DFT results

ordered In0.125Al0.875P0.25As0.75 (space group #6)
functional: MGGAC
calculated widest gap near the Fermi level: 2.237 eV
calculated gap between filled and empty levels: 2.237 eV

WIr7 (space group Fm-3m)
functional: OFR2
density of states within about 0.4 eV of the Fermi level: 0.732 states/eV per atom

AlCl6Co (space group #5), 2D form, 2-layer-thick film
functional: hybrid DFT (HSE06)
electron affinity: 4.97 eV

Al2Ga3Sr3 (space group #11), Sr(i)[0], supercell size: 32 atoms
functional: rMS-RPBEl
density of states within about 0.4 eV of the Fermi level: 0.348 states/eV per atom

PtSSn(100) surface (space group #29), film thickness 9.2 Å
functional: DFT-PBEsol
electron affinity: 4.54 eV

AgAl3Ni(11-20) surface (space group #160), film thickness 8.5 Å
functional: HSE12s
density of states within about 0.2 eV of the Fermi level: 0.346 states/eV per atom

Cr3Ga2Mn (space group #99), Ge(Ga) (next to 6 Cr, 4 Ga and 4 Mn), on 1 of 8 sublattice sites
functional: DFT-PBEsol
density of states within about 0.4 eV of the Fermi level: 0.797 states/eV per atom

Pd2Au2Cu (space group C2/m), (110) surface, 14.1 Å film
functional: DFT (r2SCAN)
work function: 4.85 eV